Simulation summary

compound & space group & case & functional & average volume per atom [Å^3/atom] \\
\hline
Hf$_3$Ta$_3$Sn$_2$ & No. 155 & - & optB88-vdW & 20.3 \\
LaAgOSe & No. 129 & -1% uniaxial strain along [001] & MACE-MPA-0 (machine-learned potential) & 20.0 \\
SrTiPt$_2$Ga & No. 119 & -1.5% biaxial strain in the (001) plane & r²SCAN & 19.8 \\
Fe$_2$Co$_3$Ni & No. 99 & - & r²SCAN & 11.1 \\